Within HSE06, a 9R-ZnS(11-20) slab in R3m, rhombohedral (d_slab = 3.8 Å) is found to have an electron affinity χ of 2.80 eV. In experiments on ZnS (phase not stated), the electron affinity is 3.9 eV (300 K).
Ga substituting for Si (site 1 of 7) in SnSi7 in Cm (3.57% Ga) was studied in LAK, where its calculated largest Eg near the Fermi energy equals 0.766 eV and its calculated ε(lowest unoccupied) − ε(highest occupied) equals 0.000 eV.
ordered Sn0.375Si0.625 in R3, rhombohedral was studied in r²SCAN, where its density of electronic states g(E) within roughly 0.4 eV on either side of the Fermi level equals 0.201 states/eV per atom.
The (110) surface of rock-salt MnO in Fm-3m (7.9 Å film) was studied in MACE-MPA-0 (machine-learned potential) (remark: not the ground state), where its surface formation energy equals 1.32 J/m^2.
Within PBE, In2GaAl2Sb5 in Imm2, orthorhombic (remark: without LO-TO splitting) is found to have an ω_max(Γ) of 298 cm-1.
a PtNi3(001) slab in C2/m, monoclinic (d_slab = 8.5 Å) was studied in PBE, where its average distance from each atom to its closest neighbor equals 2.527 Å, its film thickness t from the outermost nuclear positions equals 6.431 Å and its minimum interatomic distance equals 2.501 Å.
a TiW2(100) slab in Fmmm, orthorhombic (d_slab = 7.8 Å) was studied in PBEsol, where its WF equals 4.08 eV.
The (100) surface of MoGeSi in I4mm (4.9 Å film) was studied in PBEsol, where its WF equals 4.86 eV.
a Ta2NbC3(001) slab in Immm, orthorhombic (d_slab = 9.4 Å) was studied in r²SCAN, where its surface formation energy equals 3.51 J/m^2.
NdLaBr4 in C2/m, monoclinic was studied in PBE+D3(BJ), where its magnetic moment per atom equals 0.71 μ_B/atom.
Within HSE06, a two-dimensional crystal of WSTe in R3m, rhombohedral (1L) (remark: doubtful) is found to have an electron affinity χ of 4.30 eV.
Within LDA, In2AlP3 in P1, triclinic is found to have a calculated band gap of 1.12 eV.